Calculated properties

Task: estimate the r2SCAN+rVV10 with HSE06 band edges result for a cobalt interstitial (Co_i) in rhombohedral MoS2 (remark: a lower state may be missing; a charge may not be stable).
Answer: zero-phonon line (ZPL) for hole capture at q = 0 0.80 eV and dFC (hole capture, initial charge state 0) 0.44 eV

Q: What does HSE06 ΔSCF on r2SCAN+rVV10 geometries give for a Mo atom (bonded to O and 4 Cl, and to O of the surface) of intact adsorbed MoOCl4 on hydroxylated (-111) face of monoclinic-phase HfO2 bearing 2.3 terminal and 2.3 bridging OH groups per square nanometer (surface coverage 0.76 nm⁻²) (remark: its lab check passed, but had no case like this; partly dissociated, with a bond stretched by over 18%; its calibration, in a metal, may not carry over; a bond of the surface opens; less sure, as electrons probably drifted into a level that the hole pulls down; functionals disagree widely; less sure for a transition metal in a compound)?
A: The EB(Mo 3d5/2) (adsorbate-free surface E_vac = 0, calibrated to one experimental line) is 238.69 eV.

Q: What does r2SCAN on r2SCAN+rVV10 geometries give for a surface O atom (bonded to Si, and to Hf of the adsorbate; 0.4 Å below the adsorbate-free surface's top heavy atom) beside the adsorbed product of the step O-Hf(NEtMe)3* + glycol → O-Hf(NEtMe)2(OCH2CH2OH)* + HNEtMe (earlier: Hf(NEtMe)4 binds at O-H and loses NEtMe as HNEtMe) on (101)-oriented α-cristobalite SiO2 with a single-silanol surface concentration of 4.9 × 10¹⁴ cm⁻² (surface coverage 0.61 nm⁻²) (remark: the product may have lower forms)?
A: The net Bader charge of the oxygen atom in the ground state is -1.49 e and the q_Bader(O) with the core hole (hole charge included) is -0.84 e.

Task: estimate the CCSD(T)//ωB97X-D3(BJ) result for the gas-phase abstraction MoOCl4 + H → MoOCl3 + HCl (remark: the same calculation in ωB97M-V missed its lab check on transition metals' reaction enthalpies).
Answer: molar reaction enthalpy ΔrH at T = 298 K -234.7 kJ/mol

Q: What does r2SCAN with HSE06 band edges give for boron at the oxygen position (B_O) in argutite (GeO2) (optimal growth conditions for doping, B at -2.26 eV and O at -2.73 eV on a chemical-potential scale where the pure elements are 0) (remark: an unsure finite-size correction; not checked against measurements)?
A: The formation energy at the VBM for charge state +5 is -6.14 eV, the formation energy at the VBM for charge state +4 is -4.35 eV and the E_form (EF at midgap) is 3.16 eV.

Task: estimate the r²SCAN result for FeAl6 [Cmcm] (r2SCAN structure, axes b < a < c).
Answer: areal ballistic conductance for transport normal to the (001) plane 0.367 ×10¹⁵ S/m², areal ballistic conductance for transport normal to the (100) plane 0.174 ×10¹⁵ S/m², areal ballistic conductance for transport normal to the (010) plane 0.401 ×10¹⁵ S/m², areal ballistic conductance for transport normal to the (110) plane 0.327 ×10¹⁵ S/m², areal ballistic conductance for transport normal to the (101) plane 0.286 ×10¹⁵ S/m² and areal ballistic conductance for transport normal to the (011) plane 0.401 ×10¹⁵ S/m²

Task: estimate the transition-state theory on HSE06-D3(BJ)//r2SCAN+rVV10 result for the reaction Si2H6(g) + H* → SiH3* + SiH4(g) (exchange with a surface group; the molecule's Si atom gives one of its own H atoms to the leaving group, and takes the surface's) at a surface Si atom on H-covered Si(001)-2×1 (2.36 nm² cell) (remark: not checked against measurements).
Answer: lg(k/s⁻¹), adsorbed state → TS, at 800 °C 4.0 and lg(k/s⁻¹), adsorbed state → TS, at 1000 °C 5.4

Q: What does r2SCAN+rVV10 give for Hf0.5Zr0.5O2 with the tetragonal P42/nmc structure (in-plane lattice fixed to the polar phase's (011) plane at -2% biaxial strain, most stable orientation of this phase, one Hf16Zr16O64 special quasirandom structure)?
A: The Hf effective coordination number is 6.8, the mean bond length around Hf is 2.139 Å, the Zr effective coordination number is 6.9, the mean bond length around Zr is 2.153 Å, the O effective coordination number is 3.4 and the mean bond length around O is 2.145 Å.

Q: What does binary-encounter-Bethe (BEB) theory on Hartree-Fock orbitals with an ωB97M-V threshold give for gaseous Mo(CO) (name: carbonylmolybdenum) (remark: not checked against measurements; Hartree-Fock's electronic state may differ from DFT's)?
A: The electron-impact ionization rate constant (Maxwellian EEDF, Te = 2 eV) is 9.4e-16 m³/s, the electron-impact ionization rate constant (Maxwellian EEDF, Te = 3 eV) is 4.6e-15 m³/s, the electron-impact ionization rate constant (Maxwellian EEDF, Te = 5 eV) is 2e-14 m³/s and the electron-impact ionization rate constant (Maxwellian EEDF, Te = 10 eV) is 7.7e-14 m³/s.

Q: What does RPBE//rev-vdW-DF2 give for the reaction Ru(C2H5)Cp(CO)2* → Ru(C2H4)Cp(CO)2* + H* on Ru(0001)?
A: The Ea from the adsorbed reactant is 0.98 eV and the TS energy vs. gas-phase reactant is 0.64 eV.

Task: estimate the transition-state theory on r2SCAN+rVV10 result for the reaction Mo(NtBu)2(NMe2)2 → Mo(NtBu)(NMe2)2* + NtBu* (Mo(NtBu)2(NMe2)2 = bis(tert-butylimido)bis(dimethylamido)molybdenum) at a full inhibitor layer of trimethoxy(propyl)silane (bound by Si(nPr)(OMe)3 → SiC5H13O2* + CH2O* + ½ H2; 2.0 per nm²), less one molecule per cell, on bare (110) face of molybdenum (1.54 nm² surface unit cell, gas-phase pressure of 10 Pa) (remark: not checked against measurements; a structure isn't fully relaxed; from a constrained structure, not a true saddle; the final products' energy is unknown; the inhibitors move aside, over an unknown barrier; the top may be a constrained point on the way into the layer; with estimated vibrations).
Answer: log10 of the net turnover frequency in s⁻¹ at 150 °C, neglecting competing reactions -37.4, log10 of the net turnover frequency in s⁻¹ at 250 °C, neglecting competing reactions -31.4 and log10 of the net turnover frequency in s⁻¹ at 350 °C, neglecting competing reactions -27.3

Task: estimate the r2SCAN on r2SCAN+rVV10 geometries result for a surface N atom (bonded to 5 Ti, and to Mo of the adsorbate; 0.1 Å above the adsorbate-free surface's top heavy atom) beside intact adsorbed MoCl5 on bare, unpassivated (100) TiN (surface coverage 0.86 nm⁻²) (remark: may be in another magnetic state).
Answer: net Bader charge of the nitrogen atom in the ground state -1.81 e

Task: estimate the r²SCAN result for the •Ga≡N3 defect near the interface of Si3N4 on polar-face Al0.25Ga0.75N (0.6 Å into the Al0.25Ga0.75N from interface 1, the metal face, (0001), of Al0.25Ga0.75N against Si3N4, total charge 0, reaction: Ga• + H2O → Ga-OH + H) (remark: one path at one site in one model; the bonds that change differ from those named; a higher saddle may be missing; the products have a lower arrangement; not checked against measurements).
Answer: energy of the transition state relative to the final state 0.81 eV

Task: estimate the rev-vdW-DF2//r2SCAN+rVV10 result for the reaction 1/2 F2(g) → F(surface) on F-covered Ir(111) at a coverage of 15.7 F atoms/nm², starting from the clean surface (lateral cell area of 0.76 nm²) (remark: r2SCAN+rVV10 missed its lab check).
Answer: integral reaction energy at this coverage, averaged from zero coverage -2.40 eV and ΔEr averaged over the coverage interval starting at 11.8 nm⁻² and ending at this coverage -2.41 eV

Q: What does DFT-LDA give for Al/F co-substituted polar orthorhombic HfO2, Al at 6.25% of the cation sublattice and F at 3.12% of the anion sublattice (no applied stress, one SQS realization with cell contents Hf30Al2O62F2) (remark: not checked against measurements)?
A: The lattice parameter a is 5.182 Å, the b is 4.960 Å and the unit-cell parameter c is 4.988 Å.

Task: estimate the HSE result for zinc at the zirconium position (Zn_Zr) in monoclinic ZrO2 [P21/c, no. 14] (defect charge of -2).
Answer: distance between Zn and its nearest O neighbour 2.00 Å, k_stretch(Zn–O) for the nearest O 4.0 eV/Å², d(Zn–O) for the 2nd closest O atom 2.08 Å, k_stretch(Zn–O) for the 2nd closest O atom to Zn 1.8 eV/Å², 3rd shortest Zn–O interatomic distance 2.16 Å and Zn–O stretching force constant for the 3rd nearest O atom 0.0 eV/Å²